interstitial H in amorphous InGaZnO4 (cooling rate of 270 × 10¹² K/s), 168-atom model no. 3 / HSE06 + transition-state theory with r2SCAN prefactors (remark: a learned potential made the glass; the activation energy is too high, to judge by measurements) / log10 of the diffusivity's Arrhenius prefactor in cm²/s (charge +1, 100 to 400 °C): -0.9